Calculated properties

Formula, Space group, Case, Theory, Remark, Result
rutile SnO2, -, "Au replacing Sn (Au_Sn), charge 0, spin 1/2, about C2h symmetry, nucleus: O with 1 Au at 2.03 Å and 2 Sn at 2.07 to 2.10 Å, 2.03 Å from the atom with the most spin, mean of 2 alike", r2SCAN on HSE06 geometries, -, e²qQ/h for ¹⁷O 9.03 MHz; net spin within the atom's Voronoi cell 0.029 electrons
"fluorinated monoclinic ZrO2(-111), with 18.0 F per nm²", -, "reaction Zr* + 4 F* + 2 Hacnac(g) → Zr vacancy + ZrF2(acnac)2(g) + 2 HF(g) (acnac = 4-iminopent-2-en-2-olate) at a top Zr atom (originally bonded to 6 F; already out on the surface, 6.4 Å from its lattice site), in a rebuilt form of the surface, 1.33 nm² cell", r2SCAN+rVV10, "this method missed its lab check on which materials etch; the surface has many rebuilt forms, and lower ones may exist; the surface is metastable, as it has a lower form", ΔE_rxn per atom removed (overall reaction) 2.45 eV
Al2O3 on In0.5Ga0.5As(001) with As termination, -, "added O atom (bonded to 1 H at 0.96 Å and 2 Al at 1.84 to 1.98 Å; 0.7 Å into the amorphous Al2O3 from the interface) at an As dangling bond (backed by one Al, one Ga and one In) with added OH (charge -2; 0.1 Å into the In0.5Ga0.5As from the interface) in a stack", PBEsol ΔSCF on HSE06 geometries, atoms' shifts narrowly missed their lab check; one small model of the interface; the alloy is an ordered stand-in; the passivant doesn't stay bonded at the defect; the defect has rebonded away from its first site, "O 1s core-electron binding energy shift (ΔCEBE), zeroed at the interior average of the amorphous Al2O3 film without the defect -0.53 eV; O 1s binding energy shift due to initial-state effects, relative to the line averaged over the interior of the amorphous Al2O3 before the defect is introduced -0.39 eV; final-state shift ΔEFS(O 1s) vs. the mean line inside a-Al2O3 without the defect -0.14 eV"
rutile GeO2, -, "Au replacing Ge (Au_Ge), charge -1, spin 1, about D2h symmetry, nucleus: O with 3 Ge at 1.85 to 1.90 Å, 4.39 Å from the atom with the most spin, mean of 2 alike", r2SCAN on HSE06 geometries, -, e²qQ/h for ¹⁷O 7.53 MHz; net spin within the atom's Voronoi cell 0.014 electrons
TS3 (aq.) of Si-O bond hydrolysis in cluster SiF3-OSi(OH)3 modelling SiO2 by neutral water, -, "1 further explicit water, in pure water, associative path; at this point: H transfer", B3LYP-D4/C-PCM, the vibrations don't confirm a saddle, d(Si–O) for the bond to the leaving group 1.794 angstrom
gaseous NOI, -, name: iodooxonitrogen, binary-encounter-Bethe (BEB) theory on G0W0 levels//ωB97X-D3(BJ), not checked against measurements, Maxwellian-averaged ionization rate coefficient at an electron temperature of 2 eV 4.5e-16 m³/s; Maxwellian-averaged ionization rate coefficient at an electron temperature of 3 eV 3.1e-15 m³/s; Maxwellian-averaged ionization rate coefficient at an electron temperature of 5 eV 1.7e-14 m³/s; Maxwellian-averaged ionization rate coefficient at an electron temperature of 10 eV 7.2e-14 m³/s
3C-SiC, F-43m, "W on Si's site, charge +1, 1 unpaired electron, no free-carrier scattering, 1e20 defects/cm³", HSE06 (partly with r2SCAN force constants) + T-matrix and Boltzmann transport, "the same calculation in r2SCAN missed its lab check on dopants that give free carriers; the defect's scattering is probably a little low; leaves out scattering by the defect's spin or reorientation; from a small supercell, whose images affect the defect strongly; the force constants are rough", mean phonon-defect scattering rate τ⁻¹ at 2 THz from the force-constant perturbation VK alone 0.35 ns⁻¹; mean phonon-defect scattering rate τ⁻¹ at 3 THz from the force-constant perturbation VK alone 2.1 ns⁻¹; mean phonon-defect scattering rate τ⁻¹ at 4 THz from the force-constant perturbation VK alone 8.8 ns⁻¹; mean phonon-defect scattering rate τ⁻¹ at 6 THz from the force-constant perturbation VK alone 85 ns⁻¹; mean phonon-defect scattering rate τ⁻¹ at 8 THz from the force-constant perturbation VK alone 140 ns⁻¹; mean phonon-defect scattering rate τ⁻¹ at 12 THz from the force-constant perturbation VK alone 58 ns⁻¹
amorphous Ga-Zn oxide (Ga:Zn = 1:2), -, "O atom (bonded to 1 Ga and 2 Zn; 3.40 Å from the defect) at interstitial H (charge +1; as a hydroxyl; nearest metals Ga at 2.5 Å, Zn at 2.5 Å, Zn at 2.8 Å, Ga at 3.0 Å and Zn at 3.3 Å)", HSE06 on r2SCAN geometries, such values missed their lab check; a learned potential made the glass; includes a lasting rearrangement of the glass, NQCC C_Q for ¹⁷O 5.25 MHz
single Zr adatom at an A step (with a square microfacet) of Ti(0001), -, -, transition-state theory on RPBE with PBEsol's prefactor, the same calculation in r2SCAN+rVV10 missed its lab check on barriers, "hopping rate per path along the step edge, at its foot, at 25 °C 390000 s⁻¹; hopping rate per path along the step edge, at its foot, at 100 °C 8.9e+06 s⁻¹; hopping rate per path along the step edge, at its foot, at 250 °C 3.2e+08 s⁻¹; hopping rate per path along the step edge, at its foot, at 400 °C 2.3e+09 s⁻¹"
the aqueous cleavage of the Sc-N bond of Sc(OH)F(H2O)-NHSc(OH)2(H2O) (a cluster model of ScN) by HF, -, "3 further explicit waters, etchant at 1 mol/L, a path on which the metal first binds the new group", ωB97M-V/SMD//B3LYP-D4, "this method missed its lab check; includes the metal's uptake of water; the metal may hold too few waters; forms with a further bridge, which can be much lower, were left out", electronic energy ΔE of the prereaction complex referenced to the free reactants -184.4 kJ mol⁻¹; electronic energy change from the separated reactants to the first transition state (forming the Sc-F bond) -159.8 kJ mol⁻¹; electronic energy change from separated reactants to the intermediate in which the metal has gained a ligand other than water and the bond is still intact -205.7 kJ mol⁻¹; electronic energy ΔEel of the second TS (H transfer with rupture of the Sc–N bond) referenced to the infinitely separated reactants -155.4 kJ mol⁻¹; electronic energy of the post-reactive complex measured from the reactants at infinite separation -257.1 kJ mol⁻¹
Co(0001) surface reaction Co(acac)3* + O* → Co(CH3C(O)CHC(CH2)O)(acac)2* + OH*, -, acac: acetylacetonate, r2SCAN+rVV10//rev-vdW-DF2, this method puts whole depositions too far uphill; its magnetic state may differ from rev-vdW-DF2's, reaction energy with each species adsorbed separately -0.32 eV
alpha-quartz SiO2, -, "Ir replacing Si (Ir_Si), charge -1, spin 1, about C2 symmetry, nucleus: O with 1 Si at 1.60 Å and 1 Ir at 1.94 Å, 1.94 Å from the atom with the most spin, mean of 2 alike", HSE, "the sign means little, as η is near 1", e²qQ/h for ¹⁷O 4.75 MHz; asymmetry of the EFG tensor 0.98
antiparallel bilayer of GaSe-type InS on ZrSe2 sliding from AbC AccA to AbC BaaB stacking, -, "site letters run upward, cations lowercase and anions uppercase, layers constrained to equal in-plane lattice constants", optB86b-vdW, not checked against measurements; sensitive to the choice of valence shells, interlayer binding energy (in AbC AccA stacking) 20.41 meV/Å²; interlayer sliding barrier for sliding away from AbC AccA stacking 22.09 meV per unit cell; area-normalised sliding barrier out of AbC AccA stacking 1.753 meV/Å^2; interlayer sliding barrier for sliding away from AbC BaaB stacking 9.00 meV per unit cell; ideal interlayer shear strength for sliding from AbC AccA stacking 350 MPa
"bare cubic TaN(100), distorted", -, "As atom (bonded to 3 H, and to Ta of the surface) of intact adsorbed AsH3, coverage 0.65 per nm²", r2SCAN ΔSCF on r2SCAN+rVV10 geometries, "its lab check passed, but had no case like this; the thin slab distorts; the surface is metastable, as it has a lower form; the slab is probably too thin, so it may be 0.4 eV off; its calibration, in a metal, may not carry over; at best metastable, as a reacted form is lower", "As 3d5/2 BE (vs. EF, one-point calibration to experiment) 43.72 eV"
amorphous Ga-Zn-O with Ga:Zn = 1:1, -, "O atom (neighbours Ga at 1.83 Å (which has 4 O), Zn at 1.92 Å (3 O), Zn at 1.92 Å (4 O); 2.86 Å from the defect) at an O vacancy (charge 0; the missing O was bonded to 1 Ga and 2 Zn; nearest metals Ga at 1.5 Å, Zn at 1.6 Å, Zn at 1.7 Å, Zn at 3.5 Å and Zn at 3.6 Å)", LAK on r2SCAN geometries, such values missed their lab check; a learned potential made the glass, NQCC C_Q for ¹⁷O 5.18 MHz; asymmetry ηQ of the quadrupole coupling tensor 0.77
zinc-blende GaAs, F-43m, "S on As's site next to a vacancy of Ga, charge 0, spin 1, about Cs symmetry", HSE, the ground state is unsure, total net spin on arsenic atoms 1.70 electrons; total net spin on gallium atoms 0.29 electrons; total net spin on sulfur atoms 0.01 electrons
Sc occupying a single Si vacancy 1.4 Å below the MnP-type RhSi(011) surface with Si termination, -, "shortest axis b, longest axis c", rev-vdW-DF2, this method missed its lab check on pure metals, formation energy of substitutional Sc on the Si site (referenced to the elemental solids) 0.86 eV; segregation energy ΔE_seg referenced to a like site 4.2 Å beneath the surface (negative values favour this site) -0.08 eV
"Al–Sc co-doped polar o-phase HfO2 (Pca2_1) with Al on 3.12% and Sc on 3.12% of cation sites, compensated by vacancies on 1.56% of O sites", -, "relaxed lattice parameters and positions (zero stress), one Hf30AlScO63 SQS, no configurational averaging", r²SCAN, -, "⟨ε^S⟩, static relative permittivity 21.4; static dielectric tensor component ε11 at fixed strain, with 1 along the long axis a 18.8; εb at fixed strain (static) 23.2; static dielectric tensor component ε33 at fixed strain, with 3 along the polar axis c 22.0"
adsorbed Al(CH3)2F on Al-terminated Ni2Al3(10-11), -, -, RPBE//rev-vdW-DF2, the same calculation in rev-vdW-DF2 missed its lab check, "adsorption energy E_ads (negative = bound) -1.11 eV; formation energy ΔEf with respect to solid aluminum and gaseous CH4, HF and H2 -1.07 eV"
Si, -, "Se-O pair (Se_Si–O_i), charge +1, spin 1/2, about Cs symmetry, nucleus: Si with 4 Si at 2.35 to 2.36 Å, 5.83 Å from the atom with the most spin, mean of 2 alike", HSE, probably depends on the cell's size; the isotropic part lacks core polarization, eigenvalue of A(²⁹Si) closest to zero -17.8 MHz; middle principal silicon-29 HFC value by magnitude -17.9 MHz; largest-magnitude principal component of A(²⁹Si) -19.6 MHz
amorphous InGaZnO4 with 6.9 OH per nm², -, "band of the Mo-O stretch of O bonded to Mo (one mode per cell) at the reacting site after the step O-MoO2Cl* + H2O → O-MoO2(OH)* + HCl (earlier: MoO2Cl2 binds at O-H and loses Cl as HCl), 1.2 nm² cell", r2SCAN+rVV10, "not checked against measurements; one small patch, and a learned potential made the glass; the product may have lower forms", IR band intensity per simulation cell (electric field along the surface normal) 14 km/mol
Hf(NH)F2(ads) on HfN(100) with Hf/N termination, -, -, r2SCAN+rVV10//rev-vdW-DF2, the same calculation in rev-vdW-DF2 missed its lab check, "formation energy ΔEf with respect to solid hafnium and gaseous HF, NH3 and H2 -6.30 eV"
I atom on the mixed Co/Si-terminated CoSi(100) surface bearing 4.3 PF3/nm², -, surface cell area 1.17 nm², optB88-vdW//rev-vdW-DF2, the same calculation in rev-vdW-DF2 missed its lab check on clean surfaces, adsorption energy E_ads (negative = bound) -2.58 eV; adsorption energy relative to that on the clean surface (positive = destabilized) 0.11 eV
θ-Al2O3, C2/m, "Ni migration by the interstitial mechanism, path: the lowest for long-range travel along one line, charge +2", HSE, a rival form or path lies close; the supercell may bias an open shell's anisotropy; not checked against measurements, strain derivative of the migration barrier for biaxial strain in the (001) plane (tensile positive) -156 meV/%; slope of the hopping barrier versus tensile strain for uniaxial loading along [100] -30 meV/%
extra Sr atom in PSG with P:Si = 1:8, -, "q = +2, EF = Eg/2 above the VBM, average of the lowest-energy sites of all cells", PBEsol on r2SCAN geometries, not checked against measurements; the glass is a bond-switching model, solution energy referenced to bulk Sr -2.83 eV; dissolution energy with respect to a free Sr atom -4.64 eV
m-ZrO2, -, "Mg-Si pair (Mg_Zr–Si_Zr), charge -1, spin 1/2, about C1 symmetry, nucleus: Mg with 7 O at 2.04 to 2.42 Å, part of the defect, 4.79 Å from the atom with the most spin", PBEsol on HSE06 geometries, this charge is never the stable one; the isotropic part lacks core polarization, A_iso(²⁵Mg) -0.02 MHz; ²⁵Mg axial hyperfine parameter b (A∥ = a + 2b) -0.10 MHz
amorphous In-Ga-Zn-O (In:Ga:Zn = 1:4:1), -, "O atom (bonded to 2 Ga and 1 Zn; to 2 Ga and 2 Zn without the defect; 2.71 Å from the defect) at an O vacancy holding two H (charge 0; as two H on metals; the missing O was bonded to 1 In, 1 Ga and 2 Zn; nearest metals Zn at 1.9 Å, Zn at 2.0 Å, In at 2.2 Å, Ga at 2.3 Å and Ga at 3.6 Å)", r²SCAN, not checked against measurements; a learned potential made the glass; includes a lasting rearrangement of the glass; with the core hole its sign may differ, "O 1s binding energy shift in the initial-state approximation, relative to the O mean in the pristine film 0.25 eV; initial-state O 1s core-level binding energy shift relative to the same atom in the defect-free structure -0.17 eV"
an adatom of K on free-standing monolayer GaSe, -, -, r2SCAN+rVV10, depends on the cell's size; such values missed their lab check, transition level ε(0/−1) measured from the VBM 2.27 eV; transition level ε(0/−1) measured down from the CBM 0.32 eV; ε(0/-1) − E_vac -3.81 eV
amorphous In-Ga-Zn-O (In:Ga:Zn = 2:1:3), -, "O atom (bonded to 2 In and 2 Zn at 1.93 to 2.22 Å), non-defective cell, melt-quench realization 3", r²SCAN, such values missed their lab check; a learned potential made the glass, NQCC C_Q for ¹⁷O 1.87 MHz; asymmetry ηQ of the quadrupole coupling tensor 0.62
β-Si3N4, P6_3/m, "Ta at an interstitial site (Ta_i), net spin moment: 0 μB for charge -1, 1 μB for charge -2, metastable defect configuration for charge -1", r²SCAN, one charge is never the lowest (negative U); a lower electronic state was found; the same atoms are lower as another defect, total mass-weighted distortion ΔQ (-1/-2) 1.19 amu^½ Å; maximum atomic displacement between charge states -1 and -2 0.08 angstrom
"hydroxylated monoclinic HfO2(001), with 7.6 bridging OH per nm²", -, "etch step *Hf + *OH + HF(g) + HF(g) → *Hf-F + HF(g) + H2O(g) (HF turning OH into H2O, with a second HF as the proton's relay), 1.06 nm² surface cell", RPBE//r2SCAN+rVV10, not checked against measurements; a better way to the gas may need less; no saddle was found; the barrier from the intact adsorbed state is unknown, "overall energy barrier, desorption included (largest energy rise from any state to any later state) 0.73 eV"
ZnO (zinc oxide), -, "Pb replacing Zn (Pb_Zn), net magnetization 0 μB (q = +2), 1 μB (q = +1)", HISS, -, total mass-weighted distortion ΔQ (+2/+1) 1.70 amu^½ Å; maximum atomic displacement between charge states +2 and +1 0.18 angstrom